Simulation summary

A (100) slab of PtCu₅ in C2/m, monoclinic (5.2 Å thick) was studied in DFT-r2SCAN, where its surface energy γ equals 1.74 J/m².

Within DFT (LDA), a neutral Zn monovacancy (V_Zn) (site 1 of 2) in ordered Cd₀.₂Hg₀.₄Zn₀.₄Te in Imm2, orthorhombic (pure-element reservoirs, 30-atom supercell) (remark: doubtful: it includes the strain energy of another functional's geometry) is found to have a defect formation energy of 2.16 eV.

A Bi dopant on a Te site (Bi_Te) (site 2 of 3) in Cd₅HgS₃Te₃ in P3m1, trigonal (Bi doping level: 16.7%) was studied in DFT-r2SCAN, where its a equals 4.374 Å, its c equals 21.99 Å, its average bond length at the dopant site (4 nearest neighbors) equals 2.931 Å and its volume change per atom equals 0.256 %.

ordered BiTe₀.₅Se₀.₅ in R3̄m, rhombohedral was studied in PET-OMat-S (machine-learned potential), where its minimum optical phonon frequency ω_min at the Γ point (imaginary modes negative) equals 57.85 cm⁻¹.

Within DFT-HSE06, a (100) slab of In₂GaSb₃ in Imm2, orthorhombic (9.0 Å thick) is found to have an IP of 4.93 eV.

Within DFT-r2SCAN, a Fe dopant on a Zn site (Fe_Zn) (site 3 of 5) in MgZn₅O₆ in Cm, monoclinic (Fe doping level: 10%) (remark: doubtful: the moment doesn't fit the electron count, so bands are partly filled on this k-mesh) is found to have a M_tot per cell of 4.272 Bohr magnetons and a largest single-site spin moment (m_max) of 3.364 Bohr magnetons.

Within DFT-PBEsol, ordered CdGe₀.₅Si₀.₅O₃ in R3, rhombohedral is found to have a relative permittivity εr (electronic contribution, averaged over directions) of 4.419 and a polarization-averaged long-wavelength refractive index of 2.102.

A N dopant on an O site (N_O) in zinc-blende CuO (N doping level: 12.5%) was studied in revPBE, where its density of states within about 0.4 eV of the Fermi energy equals 0.985 states/eV per atom.